We ran HSE06 on r2SCAN+rVV10 geometries on polar orthorhombic (Pca21) Hf0.75Zr0.25O2 with Ti on 3.12% of the cation sites (stress-free, one quasi-random Hf23Zr8TiO64 cell, uniform polarization reversal with oxygen crossing the cation planes, through Pbcm) and found that its calculated band-gap energy (at the transition state) is 4.8 eV.

When a Rh atom occupying a Zr lattice site in monoclinic ZrO2 (q = 0, S = 1/2, approximately C1 symmetry) is calculated with r2SCAN on HSE06 geometries, the total spin population on the O atoms is 0.34 electrons, the total spin population on the Rh atoms is 0.65 electrons and the total spin population on the Zr atoms is 0.01 electrons.

We ran transition-state theory on ωB97M-V//r2SCAN+rVV10 on the ligand transfer F* + SiH2Cl2 → Cl* + SiH2FCl, which hands Cl to a top Zn atom (originally bonded to 4 F and 1 O) on fluorinated wurtzite ZnO(10-10), with 11.9 F per nm² (1.34 nm² cell) (remark: r2SCAN+rVV10 missed its lab check on barriers; the surface is metastable, as it has a lower form) and found that its log10 of the rate per vacant site in s⁻¹ for barrier crossing from the gas phase, 1 Torr and 150 °C is 0.7, its log10 of the rate per vacant site in s⁻¹ for barrier crossing from the gas phase, 1 Torr and 250 °C is 0.8, its log10 of the rate per vacant site in s⁻¹ for barrier crossing from the gas phase, 1 Torr and 350 °C is 0.8, its log10 of the kinetic constant in s⁻¹ for the adsorbed molecule passing over the barrier at 150 °C is 5.9, its log10 of the kinetic constant in s⁻¹ for the adsorbed molecule passing over the barrier at 250 °C is 7.0 and its log10 of the kinetic constant in s⁻¹ for the adsorbed molecule passing over the barrier at 350 °C is 7.7.

When gaseous Ni(PF3)4 (name: tetrakis(trifluorophosphine)nickel) is calculated with G0W0@ωB97X-D3(BJ)//ωB97X-D3(BJ) (remark: not checked against measurements), the ionization energy of occupied level 1, counted from the highest, degenerate levels grouped is 9.4 eV, the ionization energy of occupied level 2, counted from the highest, degenerate levels grouped is 10.4 eV, the ionization energy of occupied level 3, counted from the highest, degenerate levels grouped is 13.1 eV, the ionization energy of occupied level 4, counted from the highest, degenerate levels grouped is 15.1 eV, the ionization energy of occupied level 5, counted from the highest, degenerate levels grouped is 16.1 eV and the ionization energy of occupied level 6, counted from the highest, degenerate levels grouped is 16.5 eV.

We ran r2SCAN on Os2Al3 (No. 139) (remark: not checked against measurements) and found that its bulk ballistic conductance per unit area along [100] at 300 K is 0.534 ×10¹⁵ S/m².

We ran optB88-vdW//rev-vdW-DF2 on the elementary step *O2 → 2 *O on Ir(211) in the presence of 1.6 adsorbed EtCp per nm² (supercell area of 1.82 nm²) (remark: the same calculation in rev-vdW-DF2 missed its lab check on clean surfaces' barriers; no saddle was found on the path; the clean surface's cell may differ in width) and found that its E_max(covered) − E_max(clean) along the proposed path, each referenced to the gas is -0.13 eV.

When the band of the O-H stretch of hydrogen-bonded OH bonded to three Al (3 modes per cell) at the reacting site before the step O-H* + SiMe3(NMe2) → O-SiMe3* + HNMe2 on OH-terminated α-Al2O3(1-102) with 4.1 terminal OH nm⁻² and 4.1 bridging OH nm⁻² (1.2 nm² surface cell) is calculated with PBEsol, the average length of the stretching bonds is 1.053 angstrom.

When the gas-phase abstraction TaH3Cp2 + O → TaH2Cp2 + OH is calculated with PW6B95-D3(BJ) on a saddle from the learned potential OrbMol-v2 (remark: not checked against measurements; DFT didn't confirm this saddle; strong spin-orbit coupling is left out), the E(TS) − E(separated reactants), triplet path is -80.1 kJ mol⁻¹.

We ran harmonic transition-state theory on optB88-vdW//rev-vdW-DF2 on CH3CNCH3(a) → CH3N(a) + CH3C(a) at the Al-terminated NiAl(100) surface (remark: the same calculation in rev-vdW-DF2 missed its lab check on barriers) and found that its log10 k_fwd (s⁻¹) at 200 °C is 5.6, its log10 k_fwd (s⁻¹) at 300 °C is 7.1, its log10 k_fwd (s⁻¹) at 400 °C is 8.1 and its log10 of the reverse rate coefficient in s⁻¹ per surface site at 300 °C, for unit coverages of the reacting species is 4.5.

We ran harmonic transition-state theory on r2SCAN+rVV10//rev-vdW-DF2 on Co(CH2CHCH2)(CO)3* → Co(CH2CHCH2)(CO)2* + CO* on I-precovered (5.1 nm⁻²) Co/Si-terminated CoSi(100) (supercell area of 1.56 nm²) (remark: the same calculation in rev-vdW-DF2 missed its lab check on clean surfaces' barriers; the slab's lower magnetic state isn't used; may be too fast, as any rise to the separated fragments isn't counted) and found that its log10 k_fwd (s⁻¹) at 200 °C is -8.3, its log10 k_fwd (s⁻¹) at 300 °C is -5.1, its log10 k_fwd (s⁻¹) at 400 °C is -2.8 and its common logarithm of the reaction probability per surface collision from the gas phase at 300 °C, layer blocking not included is -18.8.

When H3PO4-mediated Si–O bond scission in the SiO2 model cluster Si(OSiH3)F2-OSiH3 in water (extra explicit waters: 2, etchant: 1 M, mechanism: associative) is calculated with LC-ωPBE-D3(BJ)/SMD//B3LYP-D4 (remark: this method missed its lab check), the Gibbs energy change ΔG for forming the prereaction complex from the separated reactants at 25 °C is 27.1 kJ mol⁻¹, the free-energy difference at 25 °C (first intermediate, an adduct, minus separated reactants) is 25.8 kJ mol⁻¹, the ΔG(IM2) relative to isolated reactants (adduct, T = 25 °C) is 48.0 kJ mol⁻¹, the ΔG(TS3, Si–O cleavage) vs. separated reactants at 25 °C is 59.7 kJ mol⁻¹ and the relative free energy of the product complex (PC) at 25 °C, with the sum of the isolated reactants set to zero is 28.6 kJ mol⁻¹.

We ran r2SCAN on HSE06 geometries on a pair made of a substitutional Sn impurity and a substitutional Se impurity in Si-I (charge +1, spin 1/2, about C3v symmetry, nucleus: Si with 4 Si at 2.35 to 2.36 Å, 3.87 Å from the atom with the most spin, mean of 3 alike) (remark: probably depends on the cell's size; the isotropic part lacks core polarization) and found that its ²⁹Si isotropic hyperfine coupling constant is -8.43 MHz and its anisotropic ²⁹Si hyperfine constant b (A∥ = a + 2b) is -0.69 MHz.

When the second transition state in the aqueous oxidation of the Si-Si bond of SiH2-Si on an edge of a ten-atom cage cut from silicon and capped with H, as on a (100) face (a cluster model of silicon) by H2O2 with NH3 (3 further explicit waters, etchant at 1 mol/L, its parts already together, multistep oxidation; at this point: Si-O forms, Si-Si breaks, O-O breaks and H transfer) is calculated with B3LYP-D4/C-PCM, the Si–Si(leaving group) distance is 2.520 angstrom and the modulus of the imaginary frequency ωi is 505 cm^-1.

When an O vacancy near the interface of amorphous Al2O3 on monolayer MoS2 (6.2 Å into the amorphous Al2O3 from interface 1, at a site bonded to 3 Al) is calculated with r2SCAN+rVV10 (remark: one site in one model; one charge is only metastable; a nearby site is lower; a lower state of another sort isn't counted; includes a wider rearrangement of the stack; not converged with the cell's size; a lower structure may be missing; the same calculation in HSE06 missed its lab check), the Et − EV (+2/+1, ML MoS2) is 3.09 eV and the Et − EV (+2/0, ML MoS2) is 2.67 eV.

When a Zn atom (bonded to 5 O; 3.92 Å from the defect) at an O vacancy holding two H (charge 0; as two H on metals; the missing O was bonded to 3 Ga; nearest metals Ga at 1.9 Å, Ga at 2.1 Å, Ga at 2.6 Å, Ga at 3.0 Å and Ga at 3.4 Å) in Ga-Zn-O in the amorphous phase (Ga:Zn at. ratio 5:1) is calculated with HSE06 on r2SCAN geometries (remark: such values missed their lab check; a learned potential made the glass), the zinc-67 quadrupolar coupling C_Q is -11.2 MHz.

When the reaction CH3CH2CH2CH2* → CH3CH2CH2CH* + H* on Sc/Si-terminated ScSi(010) (axes c < a < b) is calculated with harmonic transition-state theory on rev-vdW-DF2 (remark: this method missed its lab check on barriers), the log10 k_fwd (s⁻¹) at 200 °C is -3.1, the log10 k_fwd (s⁻¹) at 300 °C is -0.3, the log10 k_fwd (s⁻¹) at 400 °C is 1.7 and the log10 of the reverse rate coefficient in s⁻¹ per surface site at 300 °C, for unit coverages of the reacting species is 5.0.